crystal & space group & system & functional & calculated lowest direct band-gap energy E_dir [eV] \\
\hline
B4P2AsSb & Cm & (010) surface, 8.4 Å film & optB88-vdW & 0.681 \\